DFT results

CoSbO4 (space group Imma), (110) face, 4.2 Å film
functional: PBE+rVV10L
remark: doubtful: it includes the strain energy of another functional's geometry
E_surf: 1.08 J/m2

Cd12Se9Te2S (space group Cm)
functional: Stillinger-Weber (force field)
G_VRH: 29.43 GPa
polycrystalline Young's modulus (Hill): 74.28 GPa
highest Γ-point phonon frequency of the simulation cell: 345.4 cm⁻¹
ΔE_mix vs. Cm Cd4Se3Te and Cm Cd4Se3S: -0.994 meV atom⁻¹
VRH Poisson's ratio: 0.262
vL (polycrystal): 3.996 km/s